AM05 gives ClLaTe (space group #129) (uniaxial [110] strain of -3.6%) a directionally averaged hole effective mass (harmonic mean) of 0.384 m0.